DFT results

W3VSe8 [P-6m2] by r2SCAN+rVV10 => phonon band center 191 cm^-1, Debye temperature from the mean phonon frequency 366 K, maximum phonon gap width Δω_max 0 cm^-1, zero-point energy 35.4 meV atom⁻¹, specific heat capacity at constant volume c_V (T = 298 K) 0.224 J/(g K)
V2ZnTe2O10 [P-1] by r²SCAN => average phonon frequency of the Zn atoms 155 cm^-1, average phonon frequency of the V atoms 362 cm^-1, average phonon frequency of the Te atoms 177 cm^-1, average phonon frequency of the O atoms 440 cm^-1
Ba6Os2ON6 [R-3] by r²SCAN => phonon band center 217 cm^-1, Debye temperature from the mean phonon frequency 417 K, maximum phonon gap width Δω_max 274 cm^-1, zero-point energy 40.4 meV atom⁻¹, specific heat capacity at constant volume c_V (T = 298 K) 0.252 J/(g K)
NZP-type RbZr2P3O12 by r²SCAN => average phonon frequency of the Rb atoms 71 cm^-1, average phonon frequency of the Zr atoms 235 cm^-1, average phonon frequency of the P atoms 655 cm^-1, average phonon frequency of the O atoms 496 cm^-1